Calculated properties

Formula & Space group & System & Functional & Result \\
\hline
MoW2Si6 & C222 & +3% biaxial strain in the (001) plane & CHGNet 0.3.0 (machine-learned potential) & total energy per atom referenced to zero strain 10.54 meV/atom; mean in-plane normal stress in the tension-positive convention 4.555 GPa \\
ZnAgPt6 & P4/mmm & -0.5% uniaxial strain along [100] & PET-OMAD-S (machine-learned potential) & total energy per atom referenced to zero strain 0.129 meV/atom; stress along the uniaxial loading direction (positive for tension) -0.554 GPa \\
ferroelectric LiNbO3 & R3c & -0.5% biaxial strain in the (10-10) plane & LDA & total energy per atom referenced to zero strain 0.431 meV/atom; mean in-plane normal stress in the tension-positive convention -1.370 GPa \\
Ni3Y2LuSb3 & P3m1 & -2% uniaxial strain along [11-20] & PET-MAD-S 1.6+D3(BJ) (machine-learned potential) & total energy per atom referenced to zero strain 4.062 meV/atom; stress along the uniaxial loading direction (positive for tension) -3.153 GPa \\